First-principles data

1. BaFeCoP2 [I-4m2], (100) surface, 3.7 Å film: DFT (PBEsol) average nearest-neighbor distance ⟨dNN⟩ 2.346 Å, separation of the film's two opposite outermost atomic planes 3.542 Å, shortest interatomic distance 2.111 Å
2. NbScP(110) slab [Pnma], 9.4 Å thin film: DFT (PBEsol) average nearest-neighbor distance ⟨dNN⟩ 2.565 Å, separation of the film's two opposite outermost atomic planes 8.789 Å, shortest interatomic distance 2.440 Å
3. CuNi3Sn2Sb [Cm], (010) surface, 8.0 Å film: DFT (PBEsol) average nearest-neighbor distance ⟨dNN⟩ 2.494 Å, separation of the film's two opposite outermost atomic planes 6.459 Å, shortest interatomic distance 2.414 Å
4. IrO2 [P42/mnm], (101) surface, 7.7 Å film: DFT (r2SCAN) average nearest-neighbor distance ⟨dNN⟩ 1.929 Å, separation of the film's two opposite outermost atomic planes 6.634 Å, shortest interatomic distance 1.877 Å
5. ilmenite-type MnNaCl3(10-11) slab, 16.2 Å thin film: hybrid DFT (HSE06) average nearest-neighbor distance ⟨dNN⟩ 2.531 Å, separation of the film's two opposite outermost atomic planes 15.97 Å, shortest interatomic distance 2.351 Å
6. AlZnNi4(100) slab [C2/m], 7.6 Å thin film: DFT (r2SCAN) average nearest-neighbor distance ⟨dNN⟩ 2.398 Å, separation of the film's two opposite outermost atomic planes 6.085 Å, shortest interatomic distance 2.345 Å
7. Pt3Zr2Se10 [C2/m], nanosheet, layer count 2: r²SCAN+D3(BJ) average nearest-neighbor distance ⟨dNN⟩ 2.560 Å, thickness between the outermost atoms 9.354 Å, mean layer spacing 5.974 Å
8. TaV4Mo5 [P4/mmm], (110) surface, 8.7 Å film: DFT (r2SCAN) average nearest-neighbor distance ⟨dNN⟩ 2.586 Å, separation of the film's two opposite outermost atomic planes 6.666 Å, shortest interatomic distance 2.519 Å
9. Ag2O3 [Fdd2], (110) surface, 16.2 Å film: DFT (r2SCAN) average nearest-neighbor distance ⟨dNN⟩ 1.983 Å, separation of the film's two opposite outermost atomic planes 15.19 Å, shortest interatomic distance 1.949 Å
10. Al6RuSi2(10-10) slab [P-62m], 5.8 Å thin film: DFT (r2SCAN) average nearest-neighbor distance ⟨dNN⟩ 2.507 Å, separation of the film's two opposite outermost atomic planes 4.162 Å, shortest interatomic distance 2.467 Å
11. Nb2IrS6 [C2/m], sheet, 2 layers: r²SCAN+D3(BJ) average nearest-neighbor distance ⟨dNN⟩ 2.410 Å, thickness between the outermost atoms 9.203 Å, mean layer spacing 6.035 Å
12. AlBN2 [P-4m2], (100) surface, 9.8 Å film: hybrid DFT (HSE06) average nearest-neighbor distance ⟨dNN⟩ 1.653 Å, separation of the film's two opposite outermost atomic planes 8.758 Å, shortest interatomic distance 1.481 Å
13. CoPTe(010) slab [P2_1/c], 14.4 Å thin film: DFT (r2SCAN) average nearest-neighbor distance ⟨dNN⟩ 2.293 Å, separation of the film's two opposite outermost atomic planes 13.43 Å, shortest interatomic distance 2.095 Å
14. WSSe [Pnma], nanosheet, layer count 2: r²SCAN+D3(BJ) average nearest-neighbor distance ⟨dNN⟩ 2.443 Å, thickness between the outermost atoms 9.891 Å, mean layer spacing 6.462 Å
15. Al2CuAsSe2(100) slab [I-4m2], 7.9 Å thin film: DFT (r2SCAN) average nearest-neighbor distance ⟨dNN⟩ 2.381 Å, separation of the film's two opposite outermost atomic planes 6.652 Å, shortest interatomic distance 2.301 Å
16. Hf2CN(100) slab [P4/nmm], 6.4 Å thin film: DFT (r2SCAN) average nearest-neighbor distance ⟨dNN⟩ 2.144 Å, separation of the film's two opposite outermost atomic planes 4.709 Å, shortest interatomic distance 2.096 Å